formula & space group & theory & volume in a learned potential, at its own relaxed structure [Å³ per atom] & formation energy in a learned potential, at its own relaxed structures [eV per atom] & energy above rivals in a learned potential, at its own relaxed structures [meV per atom] \\
\hline
RbCr2NSe2 & P4/mmm & the learned potential PET-OMATPES, at its own relaxed structure and not DFT's & 20.06 & -0.954 & 108 \\